DFT results

Within r2SCAN+rVV10, amorphous In2O3-Al2O3-WO3-ZnO (molar ratio 44.6:20.7:19.8:14.9) (remark: a learned potential made the glass) is found to have a mean Born charge (Al) of 2.89 e, a mean Born charge (In) of 3.28 e, a mean Born charge (O) of -2.08 e, a mean Born charge (W) of 5.69 e and a mean Born charge (Zn) of 2.22 e.
amorphous La2O3-Al2O3-ZrO2 (molar ratio 69.8:18.9:11.3) was studied in r2SCAN+rVV10 (remark: a learned potential made the glass), where its mean Born charge (Al) equals 2.63 e, its mean Born charge (La) equals 4.06 e, its mean Born charge (O) equals -2.49 e and its mean Born charge (Zr) equals 4.80 e.
Within r2SCAN+rVV10, amorphous Zn0.57In0.43O1.215 (remark: a learned potential made the glass) is found to have a mean Born charge (In) of 3.18 e, a mean Born charge (O) of -2.13 e and a mean Born charge (Zn) of 2.13 e.
amorphous Al0.85Si0.15O0.63N0.63 was studied in r2SCAN+rVV10 (remark: a learned potential made the glass), where its mean Born charge (Al) equals 2.71 e, its mean Born charge (N) equals -2.34 e, its mean Born charge (O) equals -2.04 e and its mean Born charge (Si) equals 3.06 e.
Within r2SCAN+rVV10, amorphous Si0.72La0.28O0.43N0.95 (remark: a learned potential made the glass) is found to have a mean Born charge (La) of 4.07 e, a mean Born charge (N) of -2.58 e, a mean Born charge (O) of -2.22 e and a mean Born charge (Si) of 3.17 e.
amorphous Si58Al42 oxynitride with 55% N was studied in r2SCAN+rVV10 (remark: a learned potential made the glass), where its mean Born charge (Al) equals 2.77 e, its mean Born charge (N) equals -2.28 e, its mean Born charge (O) equals -1.97 e and its mean Born charge (Si) equals 3.19 e.
Within r2SCAN+rVV10, amorphous Zr77Ge5Te18 oxide (remark: a learned potential made the glass) is found to have a mean Born charge (Ge) of 3.88 e, a mean Born charge (O) of -2.46 e, a mean Born charge (Te) of 4.29 e and a mean Born charge (Zr) of 5.17 e.
Within r2SCAN+rVV10, amorphous Si55La30Ti10B5 oxide (remark: a learned potential made the glass) is found to have a mean Born charge (B) of 2.27 e, a mean Born charge (La) of 4.02 e, a mean Born charge (O) of -1.95 e, a mean Born charge (Si) of 3.33 e and a mean Born charge (Ti) of 3.99 e.
amorphous Si93Ba7 oxynitride with 77% N was studied in r2SCAN+rVV10 (remark: a learned potential made the glass), where its mean Born charge (Ba) equals 2.75 e, its mean Born charge (N) equals -2.36 e, its mean Born charge (O) equals -2.01 e and its mean Born charge (Si) equals 3.20 e.
Within r2SCAN+rVV10, amorphous Si90Ge10 oxide (remark: a learned potential made the glass) is found to have a mean Born charge (Ge) of 3.17 e, a mean Born charge (O) of -1.59 e and a mean Born charge (Si) of 3.20 e.
Within r2SCAN+rVV10, amorphous Si0.78La0.22O0.81N0.72 (remark: a learned potential made the glass) is found to have a mean Born charge (La) of 4.00 e, a mean Born charge (N) of -2.38 e, a mean Born charge (O) of -2.05 e and a mean Born charge (Si) of 3.19 e.
Within r2SCAN+rVV10, amorphous Al0.75Sr0.15La0.1O0.77N0.43 (remark: a learned potential made the glass) is found to have a mean Born charge (Al) of 2.53 e, a mean Born charge (La) of 3.87 e, a mean Born charge (N) of -2.39 e, a mean Born charge (O) of -2.10 e and a mean Born charge (Sr) of 2.51 e.
Within r2SCAN+rVV10, amorphous As35Se32Ge23In10 (remark: a learned potential made the glass) is found to have a mean Born charge (As) of -0.21 e, a mean Born charge (Ge) of 1.95 e, a mean Born charge (In) of 3.03 e and a mean Born charge (Se) of -2.11 e.
Within r2SCAN+rVV10, amorphous O66.67Si33.33 (remark: a learned potential made the glass) is found to have a mean Born charge (O) of -1.61 e and a mean Born charge (Si) of 3.22 e.
amorphous Zr57Mg29La14 oxynitride with 50% N was studied in r2SCAN+rVV10 (remark: a learned potential made the glass), where its mean Born charge (La) equals 4.25 e, its mean Born charge (Mg) equals 2.10 e, its mean Born charge (N) equals -3.22 e, its mean Born charge (O) equals -2.61 e and its mean Born charge (Zr) equals 4.60 e.
amorphous TiO2-ZrO2-Y2O3-Lu2O3 (molar ratio 45.8:33.7:12.7:7.8) was studied in r2SCAN+rVV10 (remark: a learned potential made the glass), where its mean Born charge (Lu) equals 3.93 e, its mean Born charge (O) equals -2.53 e, its mean Born charge (Ti) equals 4.79 e, its mean Born charge (Y) equals 4.06 e and its mean Born charge (Zr) equals 5.15 e.